SiH3SiHSiH3* → SiH3SiH* + SiH3* on Si/Ti-terminated Ti5Si3(0001) by r2SCAN+rVV10//rev-vdW-DF2 (remark: the same calculation in rev-vdW-DF2 missed its lab check; run without spin, with rev-vdW-DF2's change with spin added; the program warned about an electronic state; the barrier may be far too high, as the top wasn't joined to the reactant; no saddle, as the path falls straight to the products) => barrier along the proposed path, relative to the adsorbed reactant 0.43 eV